First-principles data

DFT (PBE) gives a sheet of BiSbTe3 (+0.5% biaxial strain in its plane) an electron effective mass of 0.10 m_e.
LAK predicts that K$_4$Cl$_3$Br [Pmmm, orthorhombic] (+2.4% biaxial strain in the (010) plane) has an electron effective mass of 0.39 m_e.